Computed values

At the r2SCAN+rVV10 level, a single Ag adatom on Cu(100) (remark: this method missed its lab check on metal adatoms) shows a ΔE$_{ads}$ from the free atom (negative = exothermic) of -2.836 eV.